DFT results

Y2ScGaN4 (space group Pmmm) / DD-r2SCANH / calculated band gap 1.54 eV